First-principles data

r²SCAN+rVV10 run on free-standing ZrO2 slab (parent phase: monoclinic P21/c, orientation: (-111), cation layers: 5), O → 2 F substitution, 4 per 44 Å² on each side (remark: not checked against measurements) finished: surface excess stress parallel to the cell edge of length 6.76 Å (positive values indicate tension) = -0.02 N/m, surface stress σs perpendicular to the 6.76 Å cell vector (negative if compressive) = -1.08 N/m, abs. shear surface stress (along the 6.76 Å cell axis) = 0.54 N/m